SevenNet-l3i5 (machine-learned potential) gives Ti3Ir2NiPb2Si in Amm2, orthorhombic an energy of formation of -0.46 eV per atom.